DFT results

Zr on In's site next to interstitial F in bixbyite In2O3 [Ia-3] (charge +1, spin 1/2, on the In site with 6 O at a mean 2.19 Å, about C1 symmetry, nucleus: In with 6 O at 2.11 to 2.24 Å, 4.62 Å from the atom with the most spin) was studied in HSE06 (remark: a lower, rearranged state exists; the isotropic part lacks core polarization), where its isotropic ¹¹⁵In hyperfine coupling a equals -27.0 MHz and its axial ¹¹⁵In hyperfine coupling b (A∥ = a + 2b) equals 1.29 MHz.